Simulation summary

the F atom at the [1-210]-axis symmetric tilt grain boundary on the (20-21) plane of hcp Ru (A = 0.72 nm² per solute) was studied in DFT-r2SCAN (remark: this method missed its lab check), where its segregation energy from a substitutional site in bulk Ru (negative if bound) (most stable site) equals -1.66 eV.

diffusion of the interstitial H along the Σ19 (331)[1-10] symmetric tilt grain boundary in diamond-cubic Si (q = 0 e) was studied in DFT-r2SCAN (remark: not checked against measurements; a filled level lies in the conduction band, so the defect's own charge may not be the cell's), where its migration barrier (along [1-10]) equals 0.52 eV, its migration barrier in the easiest direction minus the bulk's equals 0.13 eV and its migration barrier in the easiest direction minus the bulk's, plus the segregation energy equals -0.31 eV.

Within r2SCAN with semicore states, an O atom (bonded to 4 In at 2.14 to 2.28 Å) in amorphous In2O3 (defect-free, quenched sample 7) (remark: such values missed their lab check; a learned potential made the glass) is found to have a quadrupole coupling C_Q of ¹⁷O of 1.90 MHz.

The reaction Zr-O + NH3 → Zr-NH2 + H-O of one molecule with one Zr-O bond in amorphous-phase ZrSiO4 (at one 1.93 Å bond picked for a low transition state and for a low product, with the attacked Zr bonded to 7 O, and the leaving O to 2 Zr at an angle of 116° to the bond, with the molecule beside it, before it reacts) was studied in r2SCAN+rVV10 (remark: a learned potential made the glass; other bonds change too), where its distance from the attacked Zr to the leaving O equals 1.94 Å, its distance from the attacked Zr to the molecule's N equals 2.33 Å, its distance from the molecule's N to the transferred H equals 1.02 Å and its distance from the leaving O to the transferred H equals 2.58 Å.

C on O's site next to Zr on Si's site in alpha-quartz SiO2 (P3221) (charge +1, spin 1/2, about C1 symmetry, nucleus: Zr with 5 O at 1.89 to 2.58 Å and 1 C at 2.13 Å, part of the defect, 2.13 Å from the atom with the most spin) was studied in DFT-HSE06 (remark: a lower, rearranged state exists), where its quadrupole coupling eQVzz/h of ⁹¹Zr equals 24.3 MHz, its field-gradient asymmetry η equals 0.57, its net spin on the atom (in its Voronoi cell) equals 0.072 electrons, its net s spin on the atom (in its PAW sphere) equals 0.001 electrons, its net p spin on the atom (in its PAW sphere) equals 0.002 electrons and its net d spin on the atom (in its PAW sphere) equals 0.040 electrons.

Within RPBE on r2SCAN geometries, an extra Be atom in amorphous Ta75Si25 (relaxed from the largest voids, mean over sites) (remark: not checked against measurements; a learned potential made the glass) is found to have a solution energy (against bulk Be) of 0.12 eV.

Within r2SCAN+rVV10, the reaction NH3(g) → NH2* + H* (dissociative adsorption; NH2 goes to the In rest atom and H to the In adatom) at an adatom and the nearest rest atom (bare In and bare In) on clean InN(0001)-2×2 with In adatoms (1.30 nm² cell) is found to have a N-In distance at the transition state (a bond that the reaction forms) of 2.13 Å, a H-In distance at the transition state (a bond that the reaction forms) of 2.15 Å, a N-H distance at the transition state (a bond that the reaction breaks) of 1.73 Å and a lower bound on the transition state's imaginary frequency of 1033 cm-1.

Vacancy-mediated Na diffusion in HfB2 (P6/mmm) (occupying the Hf lattice site, associated with a missing Hf atom) was studied in DFT-r2SCAN (remark: this method missed its lab check; may not be converged with the cell's size), where its activation energy of diffusion at a fixed vacancy concentration equals 6.04 eV.

Within DD-PBE0 on HSE06 geometries, a Rh-for-Ti substitution (Rh(Ti)) in rutile TiO2 (charge +2, spin 3/2, about C2 symmetry, nucleus: O with 1 Rh at 1.82 Å and 2 Ti at 2.19 to 2.20 Å, 1.82 Å from the atom with the most spin, mean of 2 alike) (remark: the ground state is unsure) is found to have an isotropic ¹⁷O hyperfine coupling a of -10.1 MHz, an axial ¹⁷O hyperfine coupling b (A∥ = a + 2b) of -17.4 MHz, a quadrupole coupling eQVzz/h of ¹⁷O of 2.59 MHz and a net spin on the atom (in its Voronoi cell) of 0.562 electrons.

Within r2SCAN with semicore states, an O atom (bonded to 2 In and 2 Zn at 1.90 to 2.15 Å) in a-In–Ga–Zn–O with cation ratio In:Ga:Zn = 5:1:3 (quenched, defect-free, sample ID 6) (remark: such values missed their lab check; a learned potential made the glass) is found to have a quadrupole coupling C_Q of ¹⁷O of -1.90 MHz.

An ordered monolayer of the carboxylic acid C7H5F9O2 (R-COOH → RCOO* + H*, R = 1H,1H,2H,2H-perfluorohexyl, H* on a surface anion) on bare (0001)-oriented α-Al2O3 substrate (areal density 2.56 nm⁻², 1-molecule supercell) was studied in r2SCAN+rVV10 on rev-vdW-DF2 geometries (remark: this kind of calculation missed its lab check; such changes were mostly too negative; includes a rearrangement of the surface), where its change in work function on coating (the step in the vacuum level, with no band bending) equals -0.65 eV.

Within DFT-r2SCAN, W-site Ru at the commensurate tetragonal WSi2(110)/TiN(111) heterointerface, N-terminated on the TiN side (solute at its lowest-energy site, one per 0.71 nm², with TiN strained 1.2% and 0.4% to fit a 4:9 surface-cell match at 0.2° rotation) (remark: an idealized interface, with no sites tried inside the TiN) is found to have a shortest Ru-Si distance from the solute of 2.31 Å, a shortest Ru-W distance from the solute of 3.03 Å, a Bader charge of the Ru solute of -1.07 e, a Hirshfeld magnetic moment of the Ru solute of 0.00 μB and a Voronoi volume of the Ru solute of 13.0 Å³.

Within DFT-HSE06, Sn_Ga point defect close to the interface of amorphous Al2O3 on amorphous InGa3Zn2O8 (d = 4.3 Å from interface 1 into a-InGa3Zn2O8, local coordination 4 × O) (remark: one site in one model; shallow levels aren't counted; includes a wider rearrangement of the stack) is found to have a stable charge across the gap of amorphous InGa3Zn2O8 of 1 e.

Within DD-PBE0 on HSE06 geometries, Y on Hf's site next to Zr on Hf's site in HfO2 (Pca21) (charge +1, spin 1, about C1 symmetry, nucleus: Y with 7 O at 2.14 to 2.42 Å, part of the defect, 4.63 Å from the atom with the most spin) (remark: the electron may be partly the host's own; the isotropic part lacks core polarization) is found to have an isotropic ⁸⁹Y hyperfine coupling a of -1.05 MHz and an axial ⁸⁹Y hyperfine coupling b (A∥ = a + 2b) of -0.65 MHz.

Within rev-vdW-DF2, an ordered monolayer of the thiol C12H10S (R-SH → RS* + ½ H2, R = biphenyl-4-yl) on bare Ir(111) surface (areal density 4.49 nm⁻², 2-molecule supercell) (remark: this kind of calculation missed its lab check; such tilts were far too large) is found to have a mean tilt of the tails from the surface normal of 29 degrees.

Within DFT-r2SCAN, a Ga atom (neighbours O at 1.84, 1.86 and 1.94 Å; H at 1.58 Å; nearest metal Ga at 3.09 Å; 1.58 Å from the defect) at an O vacancy holding one H (charge +1; as H on metal; the missing O was bonded to 2 Ga and 1 Zn; nearest metals Ga at 1.7 Å, Ga at 2.2 Å, Zn at 2.7 Å, Ga at 2.9 Å and Ga at 3.5 Å) in amorphous In-Ga-Zn oxide (In:Ga:Zn = 1:4:1) (remark: not checked against measurements; a learned potential made the glass; without the cell's charged background, about 0.2 eV higher per unit of positive charge; with the core hole its sign may differ) is found to have an initial-state Ga 1s binding-energy shift (relative to its element's mean in the defect-free film) of 0.31 eV and an initial-state Ga 1s binding-energy shift (relative to the same atom without the defect) of 0.46 eV.

Within r2SCAN+rVV10, Mg_1 on Ta(110) (remark: this method missed its lab check on barriers) is found to have a hopping diffusion barrier in the easiest direction of 0.091 eV.

Within DFT-r2SCAN, an O atom (bonded to 4 Zn; 3.24 Å from the defect) at interstitial H (charge -1; as H on metal; nearest metals Zn at 1.7 Å, Zn at 1.8 Å, Zn at 2.2 Å, Zn at 2.7 Å and Zn at 2.7 Å) in amorphous InZnO_x (In/Zn = 1/5) (remark: not checked against measurements; a learned potential made the glass; usually not the lowest form at this charge; without the cell's charged background, about 0.2 eV higher per unit of positive charge; with the core hole its sign may differ) is found to have an initial-state O 1s binding-energy shift (relative to its element's mean in the defect-free film) of -0.30 eV and an initial-state O 1s binding-energy shift (relative to the same atom without the defect) of -0.14 eV.

an added Ni atom in a-LaAlO3 (+2 charge state, average over supercells) was studied in DFT-r2SCAN (remark: a learned potential made the glass; an electronic state is unsure), where its Bader charge of Ni (at the transition state of migration) equals 1.14 e, its net spin moment (at the transition state of migration) equals 2 μB, its distance from Ni to its nearest atom (at the transition state of migration) equals 1.77 Å and its strain energy of the glass (at the transition state of migration) equals 4.88 eV.

Mg on Sc's site in cubic Sc2O3 (Ia-3) (on the Sc site with 6 O neighbours at a mean 2.12 Å, net spin 2 μB at charge +1 and 1 μB at charge 0) was studied in HISS (remark: the same atoms are lower as another defect; the host itself traps this carrier about as well; this method missed its lab check), where its transition level above valence band (+1/0) equals 1.02 eV and its transition level below conduction band (+1/0) equals 5.63 eV.

The reaction Ti-O + NH3 → Ti-NH2 + H-O of one molecule with one Ti-O bond in amorphous-phase TiSi2O6 (attack at the Ti of one TiO5 unit, 1.93 Å bond taken as typical, leaving O shared by 3 Ti at 92° and 128° to this bond) was studied in rev-vdW-DF2 on r2SCAN+rVV10 geometries (remark: the same calculation in r2SCAN+rVV10 missed its lab check on reaction energies; a learned potential made the glass; other bonds change too; the search is unsure in glasses with a metal), where its reaction energy (from the free gas and the empty glass, negative if favourable) equals 0.53 eV.

A Ga atom (with a share of the trapped electrons; neighbours O at 1.85, 1.95 and 2.01 Å; nearest metal In at 2.55 Å; 2.34 Å from the defect) at an O vacancy holding one H (charge -1; as H on metal; the missing O was bonded to 2 In, 1 Ga and 1 Zn; nearest metals In at 1.7 Å, Zn at 2.2 Å, Ga at 2.3 Å, In at 3.1 Å and Ga at 3.4 Å) in a-In–Ga–Zn–O with cation ratio In:Ga:Zn = 2:3:1 was studied in HSE06 ΔSCF on r2SCAN geometries (remark: not checked against measurements; a learned potential made the glass; it may ionize in a larger cell; metals trap two of the electrons, and in HSE06 such forms are almost never as stable as charge +1; without the cell's charged background, about 0.2 eV higher per unit of positive charge), where its core-level Ga 2p binding-energy shift (relative to its element's mean in the defect-free film) equals -0.92 eV.

A Ga atom (bonded to 3 O at 1.85 to 1.92 Å and 1 In at 2.77 Å; 1.5 Å from the defect's centre; 6.8 Å into the amorphous InGaZnO4 from the interface) at an O vacancy (charge 0; 6.3 Å into the amorphous InGaZnO4 from the interface) in a stack of a-HfO2/a-InGaZnO4 stack was studied in r2SCAN ΔSCF on HSE06 geometries (remark: atoms' shifts narrowly missed their lab check; one small model of the interface; includes a wider rearrangement of the stack), where its core-level Ga 2p binding-energy shift (relative to the mean line inside the amorphous InGaZnO4 without the defect) equals -0.46 eV.

A C atom (in C2H6N; bonded to 3 H and N; one of 2 alike) of the adsorbed product of the step Ti(NMe2)4 → Ti(NMe2)3* + NMe2* on clean Ni(111) surface (surface coverage 1.20 nm⁻²) was studied in r2SCAN ΔSCF on r2SCAN+rVV10 geometries (remark: not checked against measurements; the product may have lower forms), where its core-level C 1s binding-energy shift (relative to C bonded to 3 H and N in gaseous Ti(NMe2)4, a mean over 8 such atoms, after adding the adsorbate-free surface's work function) equals -0.83 eV, its initial-state part of the C 1s shift (relative to C bonded to 3 H and N in gaseous Ti(NMe2)4, a mean over 8 such atoms, after adding the adsorbate-free surface's work function) equals 1.47 eV and its final-state (screening) part of the C 1s shift (relative to C bonded to 3 H and N in gaseous Ti(NMe2)4, a mean over 8 such atoms, after adding the adsorbate-free surface's work function) equals -2.30 eV.

one Ne atom on free-standing graphene with a four-atom hole (one C and its three neighbours) (transition-state structure for through-plane transport) was studied in r2SCAN+rVV10, where its distance from the sheet's mid-plane equals 0.00 Å, its lateral distance from the defect's centre equals 0.00 Å, its Bader charge of Ne equals -0.05 e, its shortest distance from the guest Ne to the sheet's C equals 2.30 Å, its widening of the opening (mean in-plane move of the nearest atoms away from the guest) equals 0.05 Å and its largest displacement of an atom of the sheet equals 0.06 Å.

Within DFT-r2SCAN, an O atom (bonded to 1 In and 3 Zn; 2.99 Å from the defect) at an O vacancy (charge +2; the missing O was bonded to 2 In and 1 Zn; nearest metals In at 2.4 Å, In at 2.4 Å, Zn at 2.7 Å, Zn at 3.0 Å and Zn at 3.4 Å) in amorphous InZnO_x (In/Zn = 1/3) (remark: not checked against measurements; a learned potential made the glass; without the cell's charged background, about 0.2 eV higher per unit of positive charge; with the core hole its sign may differ) is found to have an initial-state O 1s binding-energy shift (relative to its element's mean in the defect-free film) of -0.14 eV and an initial-state O 1s binding-energy shift (relative to the same atom without the defect) of -0.25 eV.

the N2H4* → 2 NH2* step on Mo(110) bearing an adlayer of 1.7 C6H6/nm² (in-plane cell area 1.75 nm²) was studied in rev-vdW-DF2 (remark: this method missed its lab check on clean surfaces' barriers; any barrier to entering the layer is left out), where its energy of the transition state relative to the gas-phase reactant equals -1.17 eV.

the surface dissociation step CHCHCCHC* + * → CHCHCCC* + H* on Co/Si-terminated CoSi2(110) was studied in harmonic transition-state theory on optB88-vdW//rev-vdW-DF2 (remark: the same calculation in rev-vdW-DF2 missed its lab check on barriers), where its log10 of the forward rate constant in s⁻¹ (200 °C) equals 2.4, its log10 of the forward rate constant in s⁻¹ (300 °C) equals 4.3, its log10 of the forward rate constant in s⁻¹ (400 °C) equals 5.6 and its log10 of the backward rate constant in s⁻¹ (300 °C, per site at unit coverages) equals 7.8.

Within ωB97M-V/SMD//B3LYP-D4, the H3PO4-aided aqueous reaction of water with the SiO2 model cluster Si(OSiH3)(OH)F-OSiH3 that breaks the Si–O bond (explicit solvation by 3 further H2O, 1 mol dm⁻³ etchant, by an associative mechanism) (remark: this method missed its lab check) is found to have a Gibbs energy of the third transition state relative to the separated reactants (H transfer, 25 °C) of 55.8 kJ/mol.

An O atom (bonded to 4 Zn at 1.96 to 2.12 Å) in amorphous GaZnO_x (Ga/Zn = 1/5) (quenched, defect-free, sample ID 4) was studied in LAK on r2SCAN geometries (remark: such values missed their lab check; a learned potential made the glass), where its quadrupole coupling C_Q of ¹⁷O equals 3.13 MHz.

Within DFT-r2SCAN, Y,V-codoped polar orthorhombic HfO2 (Pca2₁) with 6.25% Y and 6.25% V on the cation sites (unstressed, one Hf28Y2V2O64 special quasi-random structure, single-domain, long axis labelled 1, positive 3 along the polarization relative to the fluorite parent phase) (remark: not checked against measurements; functionals disagree widely) is found to have a piezoelectric constant e33 of -1.93 C/m².

CaO (Fm-3m) (tensile loading in the [111] direction, uniaxial stress state) was studied in DFT-r2SCAN (remark: past the first instability in r2SCAN), where its strain energy (at 35% tensile strain) equals 937.6 meV/atom, its strain energy (at 37.5% tensile strain) equals 1055.1 meV/atom, its strain energy (at 40% tensile strain) equals 1175.4 meV/atom, its strain energy (at 42.5% tensile strain) equals 1298.0 meV/atom, its strain energy (at 45% tensile strain) equals 1422.2 meV/atom and its strain energy (at 47.5% tensile strain) equals 1547.3 meV/atom.